formula & symmetry & system & theory & result \\
\hline
tetragonal FePd$_{2}$Ni$_{3}$ & P4mm & - & vdW-DF & calculated band gap 0.00 eV \\
trigonal ReSSe & P-3m1 & (0001) in-plane biaxial strain of +1% & r2SCAN+rVV10 & density of states within about 0.2 eV of the Fermi level 0.659 states/eV per atom \\